Computed values

MACE-MPA-0 (machine-learned potential) predicts that Fe₄CoNi₃Pt₄ (Imm2) has a Hill shear modulus of 90.27 GPa, a Young's modulus E in the Hill approximation of 236.9 GPa, a highest zone-center phonon frequency of the computed cell of 252.8 cm⁻¹, an enthalpy of mixing ΔH_mix from the P63/mmc end members FeCoPt and FeNiPt of -0.883 meV atom⁻¹, a Voigt-Reuss-Hill Poisson ratio ν_VRH of 0.312 and a longitudinal wave speed cL in a polycrystal of 5.027 km s⁻¹.
MACE-MPA-0 (machine-learned potential) gives a neutral As vacancy in Al2BP2As (P3m1) (54-atom cell, from the pure elements) a formation energy of 1.94 eV.
MS-PBEl gives HfPtNiIn (F-43m) (remark: doubtful: it includes the strain energy of another functional's geometry) a formation energy from the elements of -0.66 eV atom⁻¹.
r2SCAN+D3(BJ) gives Sn₄GeS₄Se₆ (Cm) an avg. interlayer spacing of 6.137 Å.
hybrid DFT (HSE06) gives the P_Sn defect in GeSiCSn (I2₁2₁2₁) (sublattice concentration 1/8) a computed largest energy gap near the Fermi level of 0.693 eV and a computed HOMO-LUMO gap of 0.000 eV.
vdW-DF3-opt2 gives MgZnIn₄Si₂N₈ (Amm2) (remark: doubtful: it includes the strain energy of another functional's geometry) an enthalpy of mixing ΔH_mix from the I-42m end members MgIn₂SiN₄ and ZnIn₂SiN₄ of 0.472 meV atom⁻¹.
SevenNet-l3i5 (machine-learned potential) predicts that the (110) surface of Pd8Sn (I4/mmm) (5.9 Å film) has a specific surface energy of 1.40 J m-2.
DFT (PBEsol) predicts that the (11-20) facet of MgYPt₄Al₂ (R-3m) (d_slab = 4.3 Å) has an E_vac − EF of 4.27 eV.
hybrid DFT (HSE06) gives the (100) facet of SrRu₂GeAs (I4mm) (d_slab = 8.5 Å) a computed electronic band gap of 0.00 eV.
r2SCAN+SOC predicts that the (11-20) facet of CaHgBr₂ (R-3m) (d_slab = 8.3 Å) has an electron affinity (EA) of 2.47 eV.
vdW-DF2 predicts that a neutral V vacancy in VMo7 (R-3m) (32-atom cell) has an electronic DOS in a window of about ±0.4 eV centered on the Fermi energy of 0.667 states/eV per atom.
DFT (PBEsol) gives the Na_Pt defect in Pt₂B (P6₃/mmc) (sublattice concentration 1/16) an electronic DOS in a window of about ±0.4 eV centered on the Fermi energy of 0.446 states/eV per atom.